Calculations on an In atom (neighbours O at 2.07, 2.09, 2.12 and 2.26 Å; nearest metal Ga at 2.81 Å; 2.02 Å from the defect) at an O vacancy holding one H (charge 0; as H on metal; the missing O was bonded to 2 In, 1 Ga and 1 Zn; nearest metals Zn at 1.9 Å, Ga at 1.9 Å, In at 2.0 Å, In at 2.4 Å and Zn at 3.2 Å) in a-InGaZnO4 model prepared by cooling at 3 K/ps with HSE06 on r2SCAN geometries (remark: a learned potential made the glass; it may ionize in a larger cell; this form is never the stable one in HSE06) yield a local s spin magnetization inside the PAW sphere of 0.059 electrons, a l = 1 projected spin population in the atom's PAW augmentation sphere of 0.054 electrons and a spin-up minus spin-down d occupation in the atom's PAW sphere of 0.016 electrons.

Calculations on an H atom (neighbours Zn at 1.79 Å (which has 4 O), Zn at 1.93 Å (4 O); nearest O at 2.31 and 2.39 Å) with the most spin in its sphere at interstitial H (charge 0; as H on metal; nearest metals Zn at 1.8 Å, Zn at 1.9 Å, Zn at 2.8 Å, Zn at 3.1 Å and Ga at 3.3 Å) in Ga-Zn-O in the amorphous phase (Ga:Zn at. ratio 2:1) with HSE06 on r2SCAN geometries (remark: a learned potential made the glass; this form is never the stable one in HSE06) yield a local s spin magnetization inside the PAW sphere of 0.266 electrons.

Calculations on a Zn atom (neighbours O at 1.95, 1.96, 1.97 and 2.08 Å; nearest metal Ga at 3.09 Å; 4.89 Å from the defect) at an O vacancy (charge +1; the missing O was bonded to 1 Ga and 3 Zn; nearest metals Ga at 1.8 Å, Zn at 2.1 Å, Zn at 2.7 Å, Ga at 2.8 Å and Zn at 3.1 Å) in amorphous Ga-Zn oxide (Ga:Zn = 1:1) with LAK on r2SCAN geometries (remark: a learned potential made the glass; this form is never the stable one in HSE06) yield a local s spin magnetization inside the PAW sphere of 0.003 electrons, a l = 1 projected spin population in the atom's PAW augmentation sphere of 0.002 electrons and a spin-up minus spin-down d occupation in the atom's PAW sphere of 0.003 electrons.

With LAK on r2SCAN geometries, we obtain for an In atom (neighbours O at 2.03, 2.06, 2.06 and 2.09 Å; nearest metal Ga at 3.25 Å; 2.54 Å from the defect) at interstitial H (charge 0; as H on metal; nearest metals In at 1.9 Å, Ga at 2.3 Å, In at 2.5 Å, Ga at 2.9 Å and In at 3.1 Å) in amorphous In-Ga oxide (In:Ga = 1:1) (remark: a learned potential made the glass; the structure isn't a minimum in HSE06; this form is never the stable one in HSE06) a local s spin magnetization inside the PAW sphere of -0.004 electrons, a l = 1 projected spin population in the atom's PAW augmentation sphere of -0.005 electrons and a spin-up minus spin-down d occupation in the atom's PAW sphere of -0.001 electrons.

With LAK on r2SCAN geometries, we obtain for an O atom (neighbours Ga at 1.79 Å (which has 3 O), Ga at 1.82 Å (4 O), Zn at 2.08 Å (5 O); 3.11 Å from the defect) at an O vacancy holding one H (charge 0; as H on metal; the missing O was bonded to 2 Ga and 1 Zn; nearest metals Ga at 1.8 Å, Ga at 2.0 Å, Zn at 2.4 Å, Ga at 3.1 Å and Ga at 3.1 Å) in Ga-Zn-O in the amorphous phase (Ga:Zn at. ratio 5:1) (remark: a learned potential made the glass; this form is never the stable one in HSE06) a local s spin magnetization inside the PAW sphere of 0.002 electrons and a l = 1 projected spin population in the atom's PAW augmentation sphere of 0.063 electrons.

Calculations on an O atom (neighbours Ga at 1.97 Å (which has 6 O), Ga at 2.00 Å (5 O), In at 2.11 Å (6 O), In at 2.30 Å (5 O); 3.09 Å from the defect) at an O vacancy (charge +1; the missing O was bonded to 1 In, 2 Ga and 1 Zn; nearest metals In at 2.1 Å, Ga at 2.4 Å, Zn at 2.6 Å, Ga at 2.8 Å and Zn at 3.2 Å) in In-Ga-Zn oxide (amorphous, 1:4:1 metal atomic ratio) with r2SCAN (remark: a learned potential made the glass; this form is never the stable one in HSE06) yield a local s spin magnetization inside the PAW sphere of 0.005 electrons and a l = 1 projected spin population in the atom's PAW augmentation sphere of 0.036 electrons.

Calculations on an In atom (neighbours O at 2.08, 2.14, 2.23, 2.26, 2.27 and 2.36 Å; nearest metal Zn at 2.99 Å; 5.22 Å from the defect) at an O vacancy holding one H (charge 0; as H on metal; the missing O was bonded to 1 Ga and 2 Zn; nearest metals Ga at 1.8 Å, Zn at 2.1 Å, Zn at 2.7 Å, Zn at 2.8 Å and Zn at 3.7 Å) in In-Ga-Zn oxide (amorphous, 1:1:2 metal atomic ratio) with LAK on r2SCAN geometries (remark: a learned potential made the glass; it may ionize in a larger cell; this form is never the stable one in HSE06) yield a local s spin magnetization inside the PAW sphere of 0.003 electrons, a l = 1 projected spin population in the atom's PAW augmentation sphere of 0.001 electrons and a spin-up minus spin-down d occupation in the atom's PAW sphere of 0.001 electrons.

Calculations on an O atom (neighbours Ga at 1.85 Å (which has 4 O), Zn at 2.07 Å (5 O), In at 2.26 Å (5 O), Zn at 2.41 Å (4 O); 2.43 Å from the defect) at an O vacancy (charge +1; the missing O was bonded to 1 Ga and 2 Zn; nearest metals Zn at 1.6 Å, Ga at 1.8 Å, Zn at 2.4 Å, Zn at 2.6 Å and Ga at 2.8 Å) in amorphous In-Ga-Zn oxide (In:Ga:Zn = 1:3:6) with LAK on r2SCAN geometries (remark: a learned potential made the glass; this form is never the stable one in HSE06) yield a local s spin magnetization inside the PAW sphere of 0.006 electrons and a l = 1 projected spin population in the atom's PAW augmentation sphere of 0.080 electrons.